{"formula": "Ce3CI5(010)", "sg": "P-1", "case": "outermost layer I, subsurface I and CeI", "xc": "DFT (r2SCAN)", "moment within spheres of topmost atoms (Ce) [μB]": 1.14}